Calculated properties

- mono-F-terminated Si(100)-(2×1) (one F bonded to each dimer atom), etch step (*Si)2(*SiF)SiF + HF(g) → (*Si)(*SiF)SiF2 + *SiH (HF breaking the Si-Si back bond), 1.18 nm² supercell: transition-state theory on HSE06-D3(BJ)//r²SCAN+rVV10 (remark: r2SCAN+rVV10 missed its lab check on barriers) log10 r (r in s⁻¹ per free site) from the gas phase at 1 Torr, 25 °C -18.8, log10 r (r in s⁻¹ per free site) from the gas phase at 1 Torr, 250 °C -9.4, log10 r (r in s⁻¹ per free site) from the gas phase at 1 Torr, 600 °C -4.4, lg(k/s⁻¹) at 25 °C, reactant already adsorbed -14.1, lg(k/s⁻¹) at 250 °C, reactant already adsorbed -2.8, lg(k/s⁻¹) at 600 °C, reactant already adsorbed 3.2